[rev-vdW-DF2] Rh₂Al₉ (space group #14): formation enthalpy at 298 K including harmonic vibrational contributions = -0.499 eV atom⁻¹
[ωB97M-V//r²SCAN+rVV10] amorphous HfO₂ film surface with an areal OH density of 6.7/nm², inhibitor layer of pyrrole (bound by pyrrole + OH* → C4H4N* + H2O), slab cell with a surface area of 1.19 nm² (remark: r2SCAN+rVV10 missed its lab check on layers' densities and losses; one patch of a glass that a learned potential made): reaction energy per added molecule from 0 to 0.8 per nm² = 0.13 eV, reaction energy per added molecule from 0.8 to 1.7 per nm² = 0.47 eV, reaction energy per added molecule from 1.7 to 2.5 per nm² = 0.48 eV
[scalar-relativistic r²SCAN] an isolated pair of neutral N and Rb atoms, lowest electronic state found, classical scattering by the repulsive part of the potential, by centre-of-mass energy (remark: not checked against measurements): momentum-transport cross section for collisions at 100 eV = 2.57 Å², momentum-transport cross section for collisions at 300 eV = 1.52 Å², momentum-transport cross section for collisions at 1000 eV = 0.703 Å², momentum-transport cross section for collisions at 3000 eV = 0.307 Å²
[transition-state theory on rev-vdW-DF2//r²SCAN+rVV10] amorphous Si₃N₄ with surface densities of 4.3 NH₂ and 4.3 NH per nm², MoO2Cl2 adsorbed on a full inhibitor layer of benzenethiol (bound by PhSH + NH2* → C6H5S* + NH3; 3.4 per nm²), less one molecule per cell,, slab cell with a surface area of 1.16 nm² (remark: not checked against measurements; one patch of a glass that a learned potential made; the slab has a lower form; with estimated vibrations): Arrhenius E_a for molecular desorption at 400 °C = 0.90 eV, log10 of the first-order rate constant for molecular desorption in s⁻¹ at 250 °C = 8.6, log10 of the first-order rate constant for molecular desorption in s⁻¹ at 400 °C = 10.6, log10 of the first-order rate constant for molecular desorption in s⁻¹ at 550 °C = 11.8
[r²SCAN+rVV10] amorphous SiO2 with 4.1 OH per nm², reaction O-H* + InMe3 → O-InMe2* + CH4 (first ligand exchange), 1.45 nm² cell (remark: one patch of a glass that a learned potential made): change in zero-point energy from the adsorbed initial state to the transition state = -0.11 eV, zero-point vibrational energy (ZPVE) correction to the transition state energy with respect to the isolated reactants = -0.06 eV, ZPE correction to the pre-reaction adsorption energy = 0.05 eV, zero-point vibrational energy (ZPVE) correction to the energy of reaction, from separated reactants to separated products = 0.01 eV
[HSE06 on r²SCAN geometries] amorphous Ga-Zn-O with Ga:Zn = 2:1, Zn atom (neighbours O at 1.96, 1.99, 1.99 and 2.06 Å; nearest metal Ga at 2.82 Å; 4.5 Å from the defect) at an O vacancy (charge +1; the missing O was bonded to 1 Ga and 2 Zn; nearest metals Zn at 1.5 Å, Ga at 2.0 Å, Zn at 2.8 Å, Ga at 3.0 Å and Zn at 3.1 Å) (remark: a learned potential made the glass; this form is never the stable one in HSE06): s-orbital spin population in the atom's PAW sphere = 0.002 electrons, atomic p spin population (PAW sphere) = 0.002 electrons, local d spin magnetization in the PAW sphere = 0.001 electrons
[HSE06 hybrid DFT] diamond cubic silicon (space group #227), pair made of a substitutional C impurity and interstitial H, spin-polarized, total moment 1 μB at charge state 0 and 0 μB at charge state -1 (remark: such energies were too low in their lab check): vertical absorption energy for exciting an electron from the defect at charge -1 to the conduction band = 0.15 eV, vertical photoluminescence energy for hole capture at charge -1 = 0.99 eV
[r²SCAN+rVV10] CF₄ adsorbed at the bare (100) facet of TiN, molecular adsorption, coverage 0.86 nm⁻² (remark: this method missed its lab check; the program warned about an electronic state): ΔE_ads (negative means binding) = -0.33 eV
[HSE06 hybrid DFT] nitrogen incorporated in place of oxygen in an amorphous In-Ga-O network (In-to-Ga ratio of 1 to 5), O site, first-shell Ga at 1.89, 1.93, 2.06 and 2.28 Å in the undefected cell (remark: a learned potential made the glass; not checked against measurements, and a related check on crystals missed; a single hole may be bound too weakly; one site in one model; includes a lasting rearrangement of the glass): effective electron–electron correlation energy U = 0.12 eV
[HSE06 (relaxed in HSE06)] one F atom replacing one O atom in a-InGaZnO₄, original O coordination: 1 Zn at 1.97 Å, 1 Ga at 2.01 Å, 2 In at 2.11 and 2.54 Å, electron chemical potential at the CBM, referred to half a molecule each of F₂ and O₂ (remark: a learned potential made the glass; not checked against measurements; one site in one model; includes a lasting rearrangement of the glass; a lower form of another sort isn't counted): E^f (q = -1) = 0.47 eV
[HISS] hydrogen interstitial (H_i) in a-In-Ga-Zn-O with In:Ga:Zn = 2:1:1 (remark: a learned potential made the glass; not checked against measurements; only 8 of 32 sites gave a value; in r2SCAN it would probably ionise first at some sites; a larger cell would probably lower r2SCAN's barrier at most sites): standard deviation among sites of the lowest single-hop barrier for hydrogen hopping from a metal to a hydroxyl, charge state -1 = 0.36 eV
[r²SCAN+rVV10//rev-vdW-DF2] SiHCl(a) → SiCl(a) + H(a) on CoSi₂(110)-Co/Si (remark: the same calculation in rev-vdW-DF2 missed its lab check; the top lies below the separated reactants or products): energy barrier for the surface reaction from the adsorbed initial state = -0.04 eV
[r2SCAN meta-GGA] Heusler Ni₂TiGa, structure optimized with r2SCAN (remark: the lattice has imaginary phonons at 295 K in one or more functionals): average Fermi velocity = 3.18 ×10⁵ m/s
[r²SCAN ΔSCF on r²SCAN+rVV10 geometries] gaseous tricarbonyl(2,3-dimethylbutadiene)ruthenium (Ru(dmbd)(CO)3), C atom (bonded to O and Ru; one of 3 alike), free molecule (remark: its lab check passed, but lacked some of these elements): E_B(C 1s) (E_vac = 0, calibrated to one experimental line) = 293.00 eV, C 1s BE shift from C with 4 bonded H neighbors in CH₄ vapor = 2.16 eV, initial-state C 1s chemical shift referenced to C bonded to 4 H atoms in the free CH₄ molecule = 3.73 eV, C 1s core-level shift minus its initial-state part, relative to C bonded to 4 H in gas-phase CH₄ = -1.57 eV
[HSE06 hybrid DFT] N on O's site in amorphous In2O3, at an O site originally bonded to In at 2.09 Å, In at 2.10 Å, In at 2.17 Å (remark: a learned potential made the glass; not checked against measurements, and a related check on crystals missed; one site in one model): ΔE_rxn of O vacancy filling (½N₂ reference, charge 0 → -1, E_F = E_C, negative when favored) = 1.31 eV, ΔE_rxn of O vacancy filling (½N₂ reference, charge +2 → -1, E_F = E_C, negative when favored) = 2.17 eV
[r²SCAN-D4//ωB97X-D3(BJ)] reaction Si₂H₅Cl(g) + e⁻ → SiH₃SiHCl⁺(g) + H(g) + 2e⁻, parent molecule: chlorodisilane (remark: not checked against measurements): thermodynamic energy threshold E_thr at 0 K = 11.11 eV